Computed values

* Zn3Al4Ga (R-3m): r2SCAN meta-GGA formation enthalpy 0.1 eV/atom
* SrCa2PdAl3Ge2 (Amm2): r2SCAN meta-GGA formation enthalpy -0.7 eV/atom
* V4AgGaC2 (P-6m2): r2SCAN+D3(BJ)-ATM (remark: doubtful: it includes the strain energy of another functional's geometry) formation enthalpy -0.5 eV/atom
* RuNi2Pt2Pd (I-4m2): r2SCAN meta-GGA (remark: doubtful) formation enthalpy 0.0 eV/atom
* VMnRuCo (F-43m): optB86b-vdW (remark: doubtful: it includes the strain energy of another functional's geometry) formation enthalpy -0.1 eV/atom
* EuS2 (Immm): DFT (PBEsol) formation enthalpy -1.5 eV/atom
* BaRuO4 (I41/a): r2SCAN meta-GGA (remark: not the ground state) formation enthalpy -1.8 eV/atom
* Zr8OsRu (P-1): DFT (PBEsol) formation enthalpy -0.2 eV/atom
* rhombohedral BaBiO3 (R-3): rMS-RPBEl formation enthalpy -1.7 eV/atom
* vanadium(III) chloride (P-31m): r2SCAN+D3(BJ) formation enthalpy -1.7 eV/atom [lab value: VCl3 (R-3): formation enthalpy -580.7 kJ/mol, or -1.505 eV/atom (298 K)]
* Ba4Ta2O9 (P63/m): SevenNet-l3i5 (machine-learned potential) formation enthalpy -3.0 eV/atom
* CaPb4Se5 (I4/m): SG4 (remark: doubtful: it includes the strain energy of another functional's geometry) formation enthalpy -0.8 eV/atom
* In3GaAl2As2P4 (Cm): HSE06 hybrid DFT formation enthalpy -0.5 eV/atom
* Hf5Nb3In4 (Cm): OFR2 (remark: doubtful: it includes the strain energy of another functional's geometry) formation enthalpy -0.1 eV/atom
* Ga3AlIn2Sb3As3 (P1): SevenNet-l3i5 (machine-learned potential) formation enthalpy -0.2 eV/atom
* Ag2BiSbSe4 (Imma): DFT (PBEsol) formation enthalpy -0.2 eV/atom
* ScAsSe (Pnma): DFT (PBEsol) formation enthalpy -1.3 eV/atom
* NbW3CoNi3Ge4 (Pm): r2SCAN meta-GGA formation enthalpy -0.1 eV/atom
* PtRh5Al6 (Cmmm): GAM (remark: doubtful: it includes the strain energy of another functional's geometry) formation enthalpy -1.0 eV/atom
* Ti3Co2Cu (P-3m1): r2SCAN meta-GGA formation enthalpy -0.3 eV/atom
* CrSnO4 (I-4m2): DFT (PBEsol) formation enthalpy -1.7 eV/atom
* Pb5S2Se3 (Immm): HSE06 hybrid DFT formation enthalpy -0.6 eV/atom
* LuCo2Ge2 (I4/mmm): DFT (PBEsol) formation enthalpy -0.6 eV/atom
* W4Se2STe5 (Cm): PET-OMat-S (machine-learned potential) (remark: doubtful: it includes the strain energy of another functional's geometry) formation enthalpy -0.3 eV/atom